transition-state theory on optB88-vdW//r2SCAN+rVV10 run on a-HfO2 with an OH site density of 6.7 sites/nm², H2O adsorbed on a full inhibitor layer of butanoic acid (bound by nPrCOOH + OH* → C4H7O2* + H2O; 5.0 per nm²), 1.19 nm² cell (remark: r2SCAN+rVV10 missed its lab check on layers' densities and losses; one patch of a glass that a learned potential made) finished: Arrhenius activation energy of molecular desorption at 250 °C = 0.69 eV, log10[k_des,mol (s⁻¹)] at 150 °C = 8.4, log10[k_des,mol (s⁻¹)] at 250 °C = 10.0, log10[k_des,mol (s⁻¹)] at 350 °C = 11.0, log10[k_des,mol (s⁻¹)] at 450 °C = 11.8
optB88-vdW//r2SCAN+rVV10 run on bare TiN(100), reaction Mo(CO)6 → Mo(CO)5* + CO* at a full inhibitor layer of 1,3-dimethylimidazol-2-ylidene (bound by IMe → C5H7N2* + ½ H2; 3.4 per nm²), 1.78 nm² cell (remark: not checked against measurements; a product has no bond to the surface, and might desorb; its electronic state is in doubt) finished: reaction energy with the products still adsorbed, referenced to the separated reactants = -0.89 eV
transition-state theory on r2SCAN+rVV10 run on α-cristobalite SiO2(101) with 4.9 Q³ silanols per nm², reaction Ru(tmm)(CO)3 → Ru(tmm)(CO)2* + CO (Ru(tmm)(CO)3 = tricarbonyl(trimethylenemethane)ruthenium) at a full inhibitor layer of (dimethylamino)trimethylsilane (bound by SiMe3(NMe2) + H* → SiC3H9* + C2H7N; 2.5 per nm²), 1.63 nm² cell, gas at 10 Pa (remark: not checked against measurements; with estimated vibrations) finished: lg(r_net / s⁻¹) per site, competing pathways excluded, T = 150 °C = -25.2, lg(r_net / s⁻¹) per site, competing pathways excluded, T = 250 °C = -20.4, lg(r_net / s⁻¹) per site, competing pathways excluded, T = 350 °C = -17.1
transition-state theory on r2SCAN+rVV10 run on bare Ru(0001), reaction HfCl4 → HfCl3* + Cl* at a full inhibitor layer of benzenethiol (bound by PhSH → C6H5S* + ½ H2; 1.9 per nm²), 1.57 nm² cell, gas at 10 Pa (remark: not checked against measurements; from a constrained structure, not a true saddle; may include the layer's own decomposition; the inhibitors move aside, over an unknown barrier; with estimated vibrations) finished: lg(A/s⁻¹) for the forward reaction of the adsorbed reactant, T = 250 °C = 13.1, log10 of the site-normalised forward rate (s⁻¹) at 250 °C, reverse step neglected = 4.1
r2SCAN+rVV10 run on bare W(110) slab, reaction HfCl4 → HfCl3* + Cl* at a full inhibitor layer of 1,2-ethanedithiol (bound by ethanedithiol → C2H5S2* + ½ H2; 3.4 per nm²), less one molecule per cell,, 1.48 nm² cell (remark: not checked against measurements; an unconfirmed saddle) finished: transition-state level, with the zero of energy at the separated reactants = -2.27 eV, surface reaction barrier starting from the adsorbed state = 0.37 eV, shift of the transition-state energy by the inhibitor, inhibited less uninhibited surface, each at its best site = 0.75 eV